First-principles data

formula & symmetry & case & theory & remark & formation energy [eV] \\
\hline
orthorhombic ordered Ge$_{0.875}$Si$_{0.125}$ & Amm2, orthorhombic & neutral silicon vacancy (V$_{Si}$), 32-atom simulation cell, Ge-rich chemical potentials & GGA-PBEsol & doubtful & 2.3 \\
face-centered cubic gold & - & neutral carbon in an interstitial position (C$_{i}$), 27 atoms per supercell, pure elements as reference & PET-OMat-S (machine-learned potential) & - & 4.0 \\
tetragonal CSi$_3$ & P$\bar{4}$m2, tetragonal & neutral carbon-on-silicon antisite (C$_{Si}$) (next to 2 C), biaxially strained by +1.2% in the (001) plane, supercell of 32 atoms, carbon-rich & GGA-PBEsol & - & 2.8 \\
BaCu2Se2 & I4/mmm & neutral Se vacancy, 25-atom cell, from the pure elements & GGA-PBEsol & - & 2.6 \\
tetragonal ordered Mo$_{0.5}$W$_{0.5}$O$_3$ & P4mm, tetragonal & neutral tungsten vacancy (V$_{W}$), 32 atoms per supercell, pure elements as reference & GGA-PBE & - & 17.9 \\
tetragonal ordered Ge$_{0.5}$Si$_{2.5}$N$_4$ & I$\bar{4}$, tetragonal & neutral oxygen in an interstitial position (O$_{i}$), 28 atoms per supercell, pure elements as reference & DFT-LDA & doubtful: it includes the strain energy of another functional's geometry & 0.8 \\
Pb2ZrTiO6 & P4mm & neutral O vacancy (next to 1 Ti), 30-atom cell, from the pure elements & MACE-MPA-0 (machine-learned potential) & - & 4.6 \\
triclinic Se$_7$Te$_2$ & P1, triclinic & neutral tellurium vacancy (V$_{Te}$) (site 1 of 2), 36-atom simulation cell, Te-rich chemical potentials & GGA-PBEsol & - & 1.2 \\
TaW6Mo & R-3m & neutral Mo-on-W antisite (next to 3 Mo, 1 Ta and 4 W), 32-atom cell, from the pure elements & BLYP & doubtful: it includes the strain energy of another functional's geometry & 0.0 \\
trigonal Mg$_2$O$_3$Zn & P$\bar{3}$m1, trigonal & neutral oxygen vacancy (V$_{O}$) (next to 6 Mg), biaxially strained by +1.2% in the (0001) plane ({111} in cubic notation), cell of 24 atoms, elemental reference states & MACE-MPA-0 (machine-learned potential) & - & 7.4 \\
monoclinic HgMgS$_5$Zn$_3$ & Cm, monoclinic & neutral zinc vacancy (V$_{Zn}$) (site 2 of 3), 30 atoms per supercell, pure elements as reference & vdW-DF-C09 & doubtful: it includes the strain energy of another functional's geometry & 4.3 \\
trigonal Bi$_2$Ga$_2$InSb & P3m1, trigonal & neutral bismuth vacancy (V$_{Bi}$) (next to 3 Ga and 1 In), 24 atoms per supercell, pure elements as reference & DFT-LDA & doubtful: it includes the strain energy of another functional's geometry & 2.5 \\